crystal & space group & functional & result \\
\hline
PdTa3S6 & P63/mcm & DFT-r2SCAN & magnitude of the Pd spin magnetic moment with spin-orbit coupling 0.41 μ_B; total spin moment (SOC included) 1.03 μB per formula unit \\
EuHf(BO3)2 & R-3 & DFT-r2SCAN & magnitude of the Eu spin magnetic moment with spin-orbit coupling 6.76 μ_B; total spin moment (SOC included) 6.98 μB per formula unit \\
NiPt7Cu4 & P-3m1 & DFT-r2SCAN & magnitude of the Ni spin magnetic moment with spin-orbit coupling 1.05 μ_B; total spin moment (SOC included) 1.46 μB per formula unit \\
NbVAu & Fmm2 & DFT-r2SCAN & magnitude of the V spin magnetic moment with spin-orbit coupling 1.27 μ_B \\